Calculated properties

We ran r2SCAN on diffusion of the pair of substitutional Co and a vacancy on Al sites along the Σ3 (111)[1-10] symmetric tilt grain boundary in CsCl-type RhAl (remark: not checked against measurements) and found that its energy change on moving the defect from bulk RhAl to the boundary (negative if energetically favourable) is -0.87 eV.